First-principles data

BaO (001) covered by NiAl (110) by r2SCAN+rVV10 (remark: this method failed a lab check: a work of adhesion's change between two substrates) -> work of interfacial separation per unit area 0.970 J m-2, work of adhesion (capped at twice the metal surface energy) 0.966 J m-2, wetting angle θ 121 degrees